Ta2V3C4 [C2/m] was studied in LDA, where its cell volume per atom equals 10 A^3/atom.